Calculated properties

Calculations on perovskite SrTiO3:Ba (4 Ba_Sr per 8 f.u.) (one quasi-random cell, (111) film at -2% biaxial strain, space group Cc, pseudocubic axes a ≤ b ≤ c) with PBEsol on r²SCAN+rVV10 geometries (remark: not checked against measurements; for one orientation of the dopants) yield a mean Born effective charge Z*aa of Ti of 7.02 e, a ⟨Z*bb⟩ of Ti of 7.02 e, a site-averaged BEC of Ti along c of 7.01 e, a mean Born effective charge Z*aa of O of -3.23 e, a ⟨Z*bb⟩ of O of -3.23 e and a site-averaged BEC of O along c of -3.23 e. With ωB97M-V/SMD//B3LYP-D4, we obtain for the third transition state (TS3) on the pathway in which HF2⁻ attacks GeH2F-SiH3 (a cluster representing SiGe) in water and cleaves its Ge–Si bond (3 further explicit waters, etchant at 1 mol/L, associative path; at this point: Ge-F forms and 2 H transfers) a Wiberg bond index of the Ge–Si bond to the leaving group of 0.04, an IAO partial charge of the central Ge of 1.28 e, an IAO charge q(Si) of the leaving atom of -0.29 e and a Wiberg bond order (WBO) of the forming germanium–fluorine bond of 0.11. Calculations on gaseous RhH (name: rhodium monohydride) with binary-encounter-Bethe (BEB) theory on G0W0 levels//ωB97X-D3(BJ) (remark: not checked against measurements) yield an electron collisional ionisation rate coefficient in a Maxwellian plasma with kT_e = 2 eV of 5.9e-16 m³/s, an electron collisional ionisation rate coefficient in a Maxwellian plasma with kT_e = 3 eV of 3.6e-15 m³/s, an electron collisional ionisation rate coefficient in a Maxwellian plasma with kT_e = 5 eV of 1.8e-14 m³/s and an electron collisional ionisation rate coefficient in a Maxwellian plasma with kT_e = 10 eV of 7.1e-14 m³/s. With DFT (r2SCAN), we obtain for a regular Si-O bond near the interface of SiO2 on Si(001) (0.7 Å into the amorphous SiO2 from interface 1, total charge 0, reaction: among the atoms of Si-O + HF, a step that breaks F-H and forms Si-F and O-H) (remark: one path at one site in one model; not checked against measurements) an energy of the final state with respect to the neutral site plus free HF of 0.50 eV. With DFT (r2SCAN), we obtain for an In atom (bonded to 5 O; 3.40 Å from the defect) at interstitial H (charge -1; as H on metal; nearest metals Zn at 1.6 Å, Zn at 1.8 Å, Zn at 2.5 Å, In at 2.9 Å and Zn at 3.3 Å) in amorphous indium zinc oxide with an atomic In:Zn ratio of 1:2 (remark: not checked against measurements; a learned potential made the glass; usually not the lowest form at this charge; without the cell's charged background, about 0.2 eV higher per unit of positive charge; with the core hole its sign may differ) an initial-state In 1s core-level binding energy shift relative to the In average in the defect-free film of 0.21 eV and an initial-state chemical shift of the In 1s XPS binding energy from the same atom's defect-free value of -0.06 eV. Calculations on an O atom (bonded to 4 In; 2.74 Å from the defect) at an O vacancy (charge 0; the missing O was bonded to 3 In and 1 Zn; nearest metals In at 1.6 Å, In at 2.1 Å, In at 2.4 Å, Zn at 2.7 Å and In at 3.7 Å) in amorphous In-Zn oxide (In:Zn = 2:1) with LAK on r²SCAN geometries (remark: such values missed their lab check; a learned potential made the glass; it may ionize in a larger cell) yield a ¹⁷O QCC (C_Q) of 1.46 MHz. With r²SCAN+rVV10, we obtain for the reaction O-Cu(dmap)* + N2H4 → O-Cu(NHNH2)* + Hdmap (co-reactant's ligand exchange; following O-H* + Cu(dmap)2 → O-Cu(dmap)* + Hdmap; the grafted Cu is bonded to one O and one OH of the surface; dmap = 1-dimethylamino-2-propoxo) on hydroxylated α-cristobalite SiO2(101) with 4.9 single silanols per nm² (in-plane supercell area 1.63 nm²) (remark: the reference surface relaxed to a lower form) a Cu-N bond length of the newly formed bond in the product of 1.80 Å. Calculations on the CsCl-type RuAl Σ3 (111)[1-10] symmetric tilt boundary with Ta replacing Al (number of solute atoms per unit GB area = 1.62 nm⁻²) with LAK + Landauer transport (remark: the same calculation in r2SCAN missed its lab check on pure metals' clean boundaries; the solute hardly binds there; the solute's site lies off the boundary plane; may not be converged) yield an excess specific resistance relative to the clean boundary of -0.1 fΩ m², a resistance–area product (RA) of 1.43 fΩ m², a mean electron reflectance of 66.5 % and a Landauer conductance per unit area of 0.4642 ×10¹⁵ S/m².